Computed values

At the r2SCAN level, a Ga atom (bonded to 5 O at 1.87 to 2.26 Å) in a-InGaO (In:Ga = 3:1) (defect-free, quenched sample 1) (remark: such values missed their lab check; a learned potential made the glass) shows a ⁷¹Ga QCC (C_Q) of -7.2 MHz and a η (EFG) of 0.57.
According to r2SCAN+rVV10, cubic rocksalt (B1) Al<sub>0.67</sub>Sc<sub>0.33</sub>N with magnesium and titanium substituting 8.33% and 8.33% of the cations, respectively (stress-free, one quasi-random Al24Sc16Ti4Mg4N48 cell) (remark: not checked against measurements) has a unit-cell dimension a of 4.250 Å.
According to r2SCAN+rVV10//rev-vdW-DF2, Ta(CH<sub>3</sub>OH)(NH) adsorbed on (10-11)-oriented ε-TaN terminated by nitrogen atoms (remark: the same calculation in rev-vdW-DF2 missed its lab check) has a ΔE<sub>form</sub>, energy zero set by solid Ta and CH<sub>4</sub>, H<sub>2</sub>O, NH<sub>3</sub> and H<sub>2</sub> gases of -0.75 eV.
According to rev-vdW-DF2, the W_Ta defect 4.6 Å below the Ta(110) surface has a W z-coordinate relative to the top atoms of the clean slab (positive towards vacuum) of -4.60 Å, a deviation of the tungsten atom from the regular lattice position of 0.02 Å, a nearest-neighbor W–Ta distance of 2.82 Å, a Bader effective charge of W of -0.77 e and a maximum displacement of the host atoms of 0.06 Å.
At the ωB97X-D3(BJ) level, gaseous W(CO)5(OH2)⁺ (doublet, cation of: aquapentacarbonyltungsten) shows a vibrational zero-point energy of 1.781 eV.
At the RPBE on r2SCAN+rVV10 geometries level, Na single atom on free-standing 1L h-BN with a four-atom vacancy cluster (one N plus three neighbours) terminated by 6 H, one per rim atom (remark: the same calculation in r2SCAN+rVV10 missed its lab check) shows an E<sub>b</sub> at the lowest-energy site, relative to the free atom (positive = bound) of -0.02 eV, an E<sub>TS</sub> − E<sub>free</sub> atom for penetration through the sheet of 1.28 eV, a most favorable site energy, adatom on the perfect sheet as reference of 0.00 eV and an energy difference between the penetration transition state and an adatom on the pristine sheet, positive if the transition state is higher of 1.25 eV.
According to r2SCAN+rVV10//rev-vdW-DF2, the reaction 2 Ni(tmeda)Cl2(g) + 4 Si2Cl6(g) → Ni2Si(s) + 2 tmeda(g) + 7 SiCl4(g) (tmeda: tetramethylethylenediamine) (remark: this method missed its lab check, putting depositions too far uphill) has an electronic reaction energy ΔE<sub>r</sub> of -2.55 eV, a reaction free energy ΔG(T = 200 °C, p<sub>i</sub> = 1 bar for each gas) of -4.83 eV, a reaction free energy ΔG(T = 300 °C, p<sub>i</sub> = 1 bar for each gas) of -5.23 eV and a reaction free energy ΔG(T = 400 °C, p<sub>i</sub> = 1 bar for each gas) of -5.62 eV.
At the optB88-vdW//rev-vdW-DF2 level, the reaction Ti(CH3CH(CH3)O)4(g) + 1/2 [AlCl3]2(g) + 7/2 H2(g) → TiAl(s) + 4 CH3CH(CH3)OH(g) + 3 HCl(g) (remark: this method missed its lab check, putting depositions too far uphill) shows an electronic reaction energy ΔE<sub>r</sub> of 7.78 eV, a reaction free energy ΔG(T = 200 °C, p<sub>i</sub> = 1 bar for each gas) of 6.36 eV, a reaction free energy ΔG(T = 300 °C, p<sub>i</sub> = 1 bar for each gas) of 6.01 eV and a reaction free energy ΔG(T = 400 °C, p<sub>i</sub> = 1 bar for each gas) of 5.67 eV.
According to one-shot HSE06 on r2SCAN+rVV10 orbitals and geometries, a free-standing slab model of the anatase (I41/amd) TiO<sub>2</sub> (001) surface containing 6 cation layers (2×2 cell, with 1 × (O replaced by 2 F) on each face per 57 Å² cell) (remark: not checked against measurements; these methods wrongly put other TiO2 phases below rutile) has an energy relative to the bulk rutile (P42/mnm) phase and free HF and H2O at 0 K of 50.8 meV per cation and an energy of the parent bulk crystal relative to bulk rutile (P42/mnm) of -90.5 meV per cation.
At the transition-state theory on r2SCAN+rVV10 level, the reaction Hf(NMe2)4 → C8H23HfN4* + H* (by C-H scission; Hf(NMe2)4 = tetrakis(dimethylamido)hafnium) at a full inhibitor layer of 3-hexyne (bound by hexyne → C6H9* + ½ H2; 2.7 per nm²), less one molecule per cell, on bare Cu(111) (1.48 nm² cell, gas at 10 Pa) (remark: not checked against measurements; an unconfirmed saddle; assumes that the H is carried off; the inhibitors move aside, over an unknown barrier; with estimated vibrations) shows a log10(r<sub>net</sub> / s⁻¹) per site at 150 °C, competing reactions neglected of -7.6, a log10(r<sub>net</sub> / s⁻¹) per site at 250 °C, competing reactions neglected of -7.2 and a log10(r<sub>net</sub> / s⁻¹) per site at 350 °C, competing reactions neglected of -6.9.
At the r2SCAN+rVV10 level, the etch step (*Ge)3GeH + HCl(g) → (*Ge)3GeCl + H2(g) (HCl replacing H) on Ge(111) surface with each topmost Ge atom bonded to one H atom (1.25 nm² cell) (remark: its k-points omit Γ, so the gap may be too wide) shows a position of the slab's lowest empty electronic level after the step and loss of any gaseous product (vacuum level set to zero) of -3.50 eV.
At the HSE06 on r2SCAN geometries level, an O atom (bonded to 3 Ga; 1.73 Å from the defect) at interstitial H (charge -1; as a hydroxyl; nearest metals Ga at 2.6 Å, Ga at 2.6 Å, Ga at 2.7 Å, Ga at 2.8 Å and Ga at 2.8 Å) in a-InGaO (In:Ga = 1:5) (remark: such values missed their lab check; a learned potential made the glass; metals trap two of the electrons, and in HSE06 such forms are almost never as stable as charge +1; includes a lasting rearrangement of the glass) shows a ¹⁷O quadrupolar coupling constant C_Q of 4.09 MHz.
According to r2SCAN-D4//ωB97X-D3(BJ), the vapor-phase elimination of atomic Cl from WCl<sub>5</sub>(AsH<sub>3</sub>) to give WCl<sub>4</sub>(AsH<sub>3</sub>) (remark: not checked against measurements) has a bond dissociation energy (BDE) at 0 K of 2.83 eV.
At the HSE06 level, non-centrosymmetric orthorhombic HfO<sub>2</sub> (Pca2_1) with a cation-site Al fraction of 12.5%, a compensating O-site vacancy fraction of 3.12% and dopant clustering on adjacent sites (stress-free, Hf28Al4O62 cell) shows a direction-averaged clamped-strain static permittivity of 19.9, a static dielectric constant along the long a axis at fixed strain of 17.2, a strain-clamped static dielectric constant ε<sub>bb</sub> of 21.0 and an ε<sub>33</sub>^S (static, polar axis c) of 21.4.
According to transition-state theory on ωB97M-V//r2SCAN+rVV10, the ligand transfer F* + BCl3 → Cl* + BFCl2, which hands Cl to a top Al atom (originally bonded to 3 O and 3 F; already with 2 Cl in place of as many F) on fluorinated alpha-Al<sub>2</sub>O<sub>3</sub>(0001), 15.3 F/nm² (1.37 nm² cell) (remark: r2SCAN+rVV10 missed its lab check on barriers; a lower path may exist; a surface atom is also pulled from its site) has a log10 r (r in s⁻¹ per free site) from the gas phase at 1 Torr, 150 °C of -17.2, a log10 r (r in s⁻¹ per free site) from the gas phase at 1 Torr, 250 °C of -13.1, a log10 r (r in s⁻¹ per free site) from the gas phase at 1 Torr, 350 °C of -10.2, a log10 of the surface reaction rate constant in s⁻¹ at 150 °C, from the adsorbed state of -10.3, a log10 of the surface reaction rate constant in s⁻¹ at 250 °C, from the adsorbed state of -5.5 and a log10 of the surface reaction rate constant in s⁻¹ at 350 °C, from the adsorbed state of -2.3.
At the RPBE on r2SCAN geometries level, a substitutional W impurity at the Ni site (WNi) in NiAl (Pm-3m, No. 221) (remark: not checked against measurements) shows a dissolution energy of W with elemental bulk W and Ni as reference states of 2.48 eV.